| Crystal | Symmetry | Case | Method | Result |
|---|---|---|---|---|
| Ni5O4S | P63/mmc, no. 194 | compare: mixture | RPBE | RPBE equilibrium volume 10.33 Å^3/atom; ΔEf (RPBE) -0.399 eV atom⁻¹; highest RPBE on-site magnetic moment 1.42 μB |
| TaAuLi2Te4 | P-42m, no. 111 | compare: mixture | RPBE | RPBE equilibrium volume 37.54 Å^3/atom; ΔEf (RPBE) -0.581 eV atom⁻¹ |